Calculated properties

Task: estimate the transition-state theory on HSE06//r2SCAN+rVV10 with r2SCAN+rVV10's prefactor result for a single Ag adatom on bare monoclinic ZrO2(-111) (remark: the same calculation in r2SCAN+rVV10 missed its lab check on barriers).
Answer: Γ_hop per path in the easiest direction at 25 °C 2.3e+09 s⁻¹, Γ_hop per path in the easiest direction at 100 °C 9.8e+09 s⁻¹, Γ_hop per path in the easiest direction at 250 °C 5.2e+10 s⁻¹ and Γ_hop per path in the easiest direction at 400 °C 1.3e+11 s⁻¹

Q: What does r2SCAN+rVV10 + transition-state theory with a kT/h prefactor give for a Ga dangling bond (backed by three N) near the interface of SiO2 on the polar faces of GaN (0.7 Å into the GaN from interface 1, the Ga face, (0001), of GaN against SiO2, total charge 0, reaction: among the atoms of Ga-H + H2O, a step that breaks Ga-H and O-H and forms Ga-O, Ga-H and H-H) (remark: one path at one site in one model; a more direct path may be much lower; not checked against measurements)?
A: The lg(k_f/s⁻¹), ZPE-corrected, at 125 °C is 1.7 and the lg(k_f/s⁻¹), ZPE-corrected, at 400 °C is 6.5.

Task: estimate the HSE06 on r2SCAN geometries result for a Zn atom (with a share of the trapped electrons; neighbours O at 1.96, 1.98 and 2.23 Å; nearest metal Zn at 2.42 Å; 2.22 Å from the defect) at interstitial H (charge -1; as a hydroxyl; nearest metals Zn at 2.2 Å, Zn at 2.3 Å, Zn at 2.3 Å, Zn at 2.4 Å and Zn at 2.5 Å) in amorphous Ga-Zn oxide (Ga:Zn = 1:5) (remark: such values missed their lab check; a learned potential made the glass; it may ionize in a larger cell; metals trap two of the electrons, and in HSE06 such forms are almost never as stable as charge +1).
Answer: ⁶⁷Zn quadrupolar coupling constant C_Q 26.9 MHz and asymmetry η_Q of the quadrupole coupling tensor 0.82

Task: estimate the RPBE on rescaled r2SCAN geometries result for a suspended (110)-oriented film, 0.47 nm in thickness, of TaC (space group Fm-3m, no. 225) (3-atomic-layer-thick film).
Answer: largest local magnetic moment on any atom 0.18 μB, lowest site magnetic moment (largest moment taken as positive) -0.02 μB and net total of the atom-resolved magnetic moments (6-atom cell) 0.32 μB